formula  space group  method  result
rhombohedral LiAl4O8H3  R3m, rhombohedral  r2SCAN, for one domain at 0 K  absolute value of the piezoelectric charge constant d_33 along the c axis 20.9 pC/N
tetragonal Ba3SiO5  I4/mcm, tetragonal  DFT (r2SCAN)  ε_inf 3.55; lowest optical phonon frequency at Γ 43 cm^-1; maximum zone-center phonon frequency with LO-TO splitting 952 cm^-1